We ran CCSD(T)//PBE0-D3(BJ) on the gas-phase reaction SiF3(NHMe) → SiHF3 + HN=CH2 (remark: not checked against measurements) and found that its ΔH‡ (298 K), one step is 348.7 kJ mol⁻¹.